Computed values

According to r2SCAN meta-GGA, the bcc W(001)/O (8.3 atoms/nm²)/bcc W(001) interface (bottom-to-top order, close-packed directions parallel) (remark: this method missed its lab check; an idealized interface; the parted faces rebuild; it has moments that may be an artifact; a lower structure may exist) has a W_sep,min of 4.22 J/m^2.
According to DFT (PBEsol), the Σ11 (995)/(-3 -3 13)[1-10] asymmetric tilt grain boundary in fcc Al (remark: not checked against measurements; a lower structure may exist) has a work of separation of the interface of 1.83 J/m^2.
According to r2SCAN meta-GGA, the Σ59 (7-13)[11-2] symmetric tilt grain boundary in diamond-cubic Si (remark: not checked against measurements) has a work of separation of the interface of 2.56 J/m^2.
According to RPBE, the Σ13 (31-40)[0001] symmetric tilt grain boundary in hcp Zr (remark: not checked against measurements; the work of separation may be too high; may not be converged; may depend on the cell's size; the boundary is a wide layer) has a work of separation of the interface of 2.82 J/m^2.